compound, space group, system, method, remark, result
(111) face of silicon in which each topmost atom carries one OH, -, "surface O atom (bonded to H and Si, and to Hf of the adsorbate; level with the adsorbate-free surface's top heavy atom; one of 2 alike) beside intact adsorbed HfCl4, surface concentration Γ = 0.87 nm⁻²", HSE06 ΔSCF on r2SCAN+rVV10 geometries, "its lab check passed, but had no case like this; an idealized termination", "O 1s core ionization energy (relative to the vacuum level of the surface with no adsorbate, calibrated using one experimental peak) 537.16 eV"
interstitial H in a non-crystalline In-Hf-Zn mixed oxide (In:Hf:Zn = 3:1:2 by moles of metal), -, "charge state +1, hydroxyl group, bonds O–In 2.12 Å, O–Zn 2.27 Å, O–Hf 2.33 Å, nearest H···O contact 1.58 Å", r2SCAN, a learned potential made the glass; this method's wavenumbers just missed their lab check, harmonic vibrational frequency of the O-H stretch 2814 cm-1; length of the O–H bond 1.010 angstrom; Bader net charge on hydrogen 0.61 e
amorphous In-Ga-Zn oxide (In:Ga:Zn = 1:3:6), -, "O atom (bonded to 4 Zn; 3.72 Å from the defect) at an O vacancy holding two H (charge +2; as one H on metal and a hydroxyl; the missing O was bonded to 2 Ga and 1 Zn; nearest metals Ga at 1.8 Å, Ga at 1.9 Å, Zn at 2.6 Å, Zn at 3.2 Å and Ga at 3.4 Å)", r2SCAN, "not checked against measurements; a learned potential made the glass; without the cell's charged background, about 0.2 eV higher per unit of positive charge; with the core hole its sign may differ", "O 1s binding energy shift in the initial-state approximation, relative to the O mean in the pristine film 0.31 eV; O 1s BE shift (initial state only, same atom, defective minus pristine) 0.14 eV"
HfSiO₄ (hafnium silicate), I4₁/amd, "P_Si–Hᵢ complex, charge -1, spin 1/2, about C1 symmetry, nucleus: O with 1 Si at 1.63 Å and 2 Hf at 2.12 to 2.27 Å, 3.17 Å from the atom with the most spin", DD-PBE0 on HSE06 geometries, "this charge is never the stable one; the sign means little, as η is near 1", ¹⁷O quadrupole coupling constant -2.76 MHz
CaMgSi₂O₆ in non-crystalline form, -, "reaction Si-O + HF → Si-F + H-O of one molecule with one Si-O bond, lowest among the bonds of this kind examined", PBE0-D3(BJ) on r2SCAN+rVV10 geometries, the same calculation in r2SCAN+rVV10 missed its lab check on reaction energies; a learned potential made the glass; the search is unsure in glasses with a metal, E(product) − E(empty glass) − E(free molecule) -1.27 eV
"In-Ga-Zn oxide (amorphous, 3:2:1 metal atomic ratio)", -, "Ga atom (neighbours O at 1.84, 1.84 and 1.88 Å; H at 1.65 Å; nearest metal In at 3.18 Å; 1.65 Å from the defect) at an O vacancy holding two H (charge 0; as two H on metals; the missing O was bonded to 2 In, 1 Ga and 1 Zn; nearest metals Zn at 1.7 Å, Ga at 2.0 Å, In at 2.8 Å, In at 2.8 Å and In at 3.2 Å)", HSE06 ΔSCF on r2SCAN geometries, not checked against measurements; a learned potential made the glass; includes a lasting rearrangement of the glass, ΔE_B(Ga 2p) with respect to the pristine-film Ga average 0.05 eV
TaN (tantalum nitride), P6̄m2, "Y solute, element-rich limits at μ_i = μ_i(pure element) or where a vacancy formation energy reaches zero, other compounds neglected", r2SCAN, this method missed its lab check, "Ta-rich equilibrium activation enthalpy of diffusion via V_Ta, with its most stable site as the zero of energy 6.61 eV; activation energy for Ta-vacancy-mediated diffusion at equilibrium under N-rich conditions, referenced to the most stable site 3.96 eV"
Te substituting for Cu at the Σ9 (221)[1-10] symmetric tilt grain boundary in fcc Cu, -, "one Te atom per 0.39 nm² of boundary, pulled along its normal at 0 K with the lateral lattice held, 80-site bicrystal 5.1 Å across at its narrowest with boundaries 12 Å apart", PBEsol, "not checked against measurements; the boundary with Te gave way in part first, so it may depend much on the loading steps", relative difference in ideal tensile strength (segregated minus clean boundary) -33.6 %
ZnO (zinc oxide), -, "point defect Ru_Zn, M_tot = 5 μ_B at q = +1, M_tot = 4 μ_B at q = 0", HISS, such values missed their lab check, emission bandwidth at 0 K for hole capture by a center of charge 0 0.52 eV
the reaction CH3CH2OH* → CH2CH2OH* + H* on Ru(0001) precovered with 4.9 C2H5 per nm², -, 1.02 nm² cell, rev-vdW-DF2, the layer has a lower arrangement that the search missed; the search may have missed a lower arrangement of the layer, "d_TS(C-H), breaking bond 1.50 angstrom; magnitude of the imaginary frequency at the transition state in the rigid-slab approximation 997 cm-1; net Bader charge on the adsorbate in the activated complex -0.15 e; ZPE correction to E_a,fwd -0.14 eV"
"AlN(10-10), with one NH2 on each top Al and one H on each top N", -, "Cl atom (in Cl3Ti; bonded to Ti; accepting 2 H bonds from N; one of 2 alike) of the adsorbed product of the step N-H* + TiCl4 → N-TiCl3* + HCl, coverage 1.08 per nm²", r2SCAN+rVV10, the product may have lower forms, Cl–Ti bond length 2.43 angstrom; shortest d(H···A) of the accepted N–H···A hydrogen bonds 2.23 angstrom; vertical distance above the highest heavy atom of the adsorbate-free surface 1.5 angstrom
inward diffusion of S at the stepped Rh(211) surface, -, "1.4 S atoms/nm², from its most stable site on the surface to that up to 2.15 Å deep", rev-vdW-DF2, "not checked against measurements; rough, as the saddle is mainly a motion of other atoms; the saddle leads to a state with a displaced host atom", zero-point energy (ZPE) contribution to the activation barrier 0 eV; kinetic prefactor (300 °C) 3.1e+12 s⁻¹
product complex for the gas-phase abstraction reaction Nb(CH₃O)₅ + O → Nb(CH₃O)₄(HCHO) + OH, -, spin triplet, ωB97X-D3(BJ), -, "entropy difference ΔS vs. free reactants (298 K, 1 bar) -123.6 J/(mol K); Nb–O bond length (additional bond between the reactants) 1.93 angstrom; Nb-O Mayer bond order (extra bond between the reactants) 1.04; Hirshfeld charge of the first reactant fragment 0.39 e; excess of spin-up over spin-down electrons on the first reactant's atoms 1.99"
(101̄0) face of GaN with one F adsorbed on each topmost Ga site and one H on each topmost N site, -, "etch step *Ga + *NH + HF(g) + HF(g) → *Ga-F + *NH-H + HF(g) (HF splitting its H-F bond over Ga and NH, with a second HF as the proton's relay), 0.99 nm² supercell", HSE06-D3(BJ)//r2SCAN+rVV10, -, "computed E_gap (thin slab, incl. surface states, before reaction) 3.85 eV; E_HOMO − E_vac of the slab before reaction -8.71 eV; pre-reaction lowest unoccupied energy level of the slab with respect to vacuum -4.86 eV"
polar Pca2₁ phase of Hf₀.₅Zr₀.₅O₂ with 3.12 cat.% Sr and compensating vacancies on 1.56% of O sites, -, "-3% biaxial strain relative to the polar phase's (001) plane, lowest-energy orientation for this phase, one Zr₁₆Hf₁₅SrO₆₃ SQS cell", HSE06 on r2SCAN+rVV10 geometries, not checked against measurements, computed bandgap (counting any defect levels) 5.29 eV
the reaction Ru(chd)(CO)3* → Ru(cyclo[CH2CHCHCHCHCH])(CO)3* + H* on Al-terminated RuAl(100) precovered with 22.3 Ru per nm², -, "1.61 nm² cell, chd: 1,3-cyclohexadiene", harmonic transition-state theory on rev-vdW-DF2, "this method missed its lab check on clean surfaces' barriers; the program warned about an electronic state; the layer rearranges into a higher form than its reference, and a lower one may exist; the search may have missed a lower arrangement of the layer; may be too fast, as any rise to the separated fragments isn't counted; further bonds break past the saddle", log10 of the reactive sticking coefficient at 300 °C 0.0